Simulation summary

Cr on Sb's site in stibnite Sb2S3 (Pnma) (on the 4c site with 5 S neighbours at a mean 2.70 Å) was studied in DD-RSH-CAM (remark: a charge may not be stable; this method missed its lab check), where its lowest stable net charge equals -3 e.